Computed values

crystal  case  theory  remark  result
otherwise adsorbate-free Si(001)-2×1 at −3.0% in-plane strain  reaction H* + H* → H2(g) (recombinative desorption) at the two atoms of one dimer (Si-H and Si-H), 2.22 nm² simulation cell  r2SCAN+rVV10  this method missed its lab check on barriers  activation barrier 2.45 eV; reverse barrier (from the adsorbed products) 0.50 eV
molybdenum atom replacing sulfur in a free-standing 2H-WS2 monolayer  -  HSE06  such sites, shapes and spins missed their lab check  net spin moment (charge +1) 1 μB; distance from the Mo atom to its nearest neighbour, S (charge +1) 2.56 Å; Bader charge of the Mo atom (charge +1) 0.63 e; net spin moment (charge 0) 2 μB; distance from the Mo atom to its nearest neighbour, W (charge 0) 2.67 Å; Bader charge of the Mo atom (charge 0) 0.54 e